Computed values

At the r²SCAN level, Ti7SiN8 (Fm-3m) shows a shear modulus of elasticity of 177 GPa and an elastic modulus (E) of 441 GPa.